First-principles data

crystal & system & functional & remark & segregation energy relative to a substitutional site in bulk Mo (negative = favorable segregation) [eV] \\
\hline
As at the Σ3 (110) twist grain boundary in bcc Mo & substituting on the most compressed Mo site, one solute atom per 0.84 nm² & DFT-r2SCAN & this method missed its lab check & 0.06 \\